Simulation summary

We ran DFT (PBEsol) on the (110) twin boundary of monoclinic HfO2 (remark: from thin grains and few k-points, so it can be tenths of an eV off; a lower structure may exist) and found that its highest occupied level relative to the bulk VBM is 0.04 eV and its lowest unoccupied level relative to the bulk conduction band minimum is 0.29 eV.
We ran DFT (PBEsol) on the Σ33 (714)[11-2] symmetric tilt grain boundary in diamond-cubic Si (remark: from thin grains and few k-points, so it can be tenths of an eV off; may depend on the cell's size) and found that its highest occupied level relative to the bulk VBM is -0.04 eV and its lowest unoccupied level relative to the bulk conduction band minimum is 0.17 eV.